We ran SOGGA on AlMo5W3 [Imm2] and found that its cell volume per atom is 15 Å^3/atom.
We ran PET-OMat-S (machine-learned potential) on AlNi6Te2 [I4mm, #107] and found that its cell volume per atom is 15 Å^3/atom.